Computed values

With rev-vdW-DF2, we obtain for SiH₂I on the N(CH₃)₂-modified TaSi₂(10-12) slab (silicon termination, initial N(CH₃)₂ surface density 3.9 per nm²) (slab cell with a surface area of 1.53 nm²) (remark: the surface itself rearranges; the layer rearranges into a higher form than its reference, and a lower one may exist; an adsorbed state may be short-lived) a closest Si(ads)–Ta(surf) contact of 2.61 Å, a shortest bond from adsorbate Si to surface Si of 2.77 Å, a closest H(ads)–Si(surf) contact of 1.72 Å, a closest H(ads)–Ta(surf) contact of 1.88 Å, a largest Si-H bond length inside the adsorbate of 1.72 Å and an intra-adsorbate Si–I bond length of 2.56 Å.